| crystal | space group | theory | shear modulus [GPa] | Young's modulus [GPa] | measured |
|---|---|---|---|---|---|
| NaTa3O5F | Immm | DFT (r2SCAN) | 93 | 237 | - |
| Mg2NiTi5N8 | R-3m | DFT (r2SCAN) | 169 | 411 | - |
| KClO3 | I-43m, cubic | DFT (r2SCAN) | 5 | 14 | - |
| SiS | Cmcm | r²SCAN+rVV10 | 22 | 54 | - |
| YSbSe | P4/nmm, tetragonal | DFT (r2SCAN) | 41 | 103 | - |
| BiInTeSe | R-3m, rhombohedral | r²SCAN+rVV10 | 24 | 59 | - |
| Cu2NiS2 | P-42_1m, tetragonal | DFT (r2SCAN) | 40 | 106 | - |
| Zr3O | R-3 | DFT (r2SCAN) | 64 | 168 | - |
| Y2Re2O7 | Fd-3m, cubic | DFT (r2SCAN) | 96 | 250 | - |
| PdVSe4 | P63/mmc | DFT (r2SCAN) | 17 | 45 | - |
| Ga4VO8 | C2/m, monoclinic | r²SCAN+U | 81 | 210 | - |
| NbFeB2 | Pnma, orthorhombic | DFT (r2SCAN) | 154 | 376 | - |
| ZnMo4O8 | C2, monoclinic | r²SCAN+U | 31 | 86 | - |
| Sc10Mg2Co7B16 | P6/mmm | DFT (r2SCAN) | 76 | 196 | - |
| ScF3 | P6322 | DFT (r2SCAN) | 30 | 64 | - |
| TlRuO3 | P-31c, trigonal | DFT (r2SCAN) | 20 | 49 | - |
| Al2CO | Pna21 | DFT (r2SCAN) | 92 | 233 | - |
| Ra2SiO4 | C2/c, monoclinic | DFT (r2SCAN) | 30 | 79 | - |
| Y3FeC4 | Immm, orthorhombic | DFT (r2SCAN) | 85 | 209 | - |
| CaNiAl2 | Cmcm | DFT (r2SCAN) | 47 | 112 | - |
| LuZrO3F | R-3m | DFT (r2SCAN) | 88.5 | 230 | - |
| Li3Mn4CuP4 | P4/nmm | DFT (r2SCAN) | 43 | 105 | - |
| ScTi14FeC15H | I-4m2, tetragonal | DFT (PBEsol) | 170 | 415 | - |
| CrTeI | R3m | r²SCAN+rVV10 | 15 | 39 | - |
| LaCrCoSi2 | P4/nmm, tetragonal | DFT (PBEsol) | 68 | 172 | - |
| FeOBr | Pca21 | r²SCAN+U | 9 | 23 | - |
| CaY2Po4 | Cmcm, orthorhombic | r²SCAN+rVV10 | 19 | 49 | - |
| ZrTi3N4 | Cmmm | DFT (r2SCAN) | 183 | 451 | - |
| Ge3N4 | P-3m1, trigonal | DFT (r2SCAN) | 73 | 175 | Ge3N4 (γ, spinel, Fd-3m): shear modulus 141 GPa (nanoindentation) |
| Sr2AlOsO6 | Fm-3m, cubic | DFT (r2SCAN) | 108 | 272 | - |
| Co3AsO6 | R3, rhombohedral | r²SCAN+U | 85 | 223 | - |
| FeF4 | I4_1/amd, tetragonal | r²SCAN+U | 39 | 97 | - |